First-principles data

## gas-phase reaction SiF4 → SiF3 + F
PBE0-D3(BJ) results
d(Si-F) to the leaving ligand in the reactant: 1.561 Å
Wiberg-Mayer bond order to the leaving group (total): 0.70
relaxed force constant of the bond that breaks: 631 N/m
q_Bader(leaving ligand) in the reactant: -0.84 e
electronic dissociation energy to unrelaxed fragments: 665 kJ/mol